First-principles data

[WC] Ti3TaSn2 in #164, neutral tin on the tantalum site (Sn_Ta), 54-atom host supercell, chemical potentials taken from the elemental phases (remark: doubtful: it includes the strain energy of another functional's geometry): energy of formation = 0.89 eV
[r2SCAN] HfTi5C3 in #12, neutral carbon vacancy (V_C) (site 1 of 4), 36-atom host supercell, chemical potentials taken from the elemental phases: energy of formation = 2.58 eV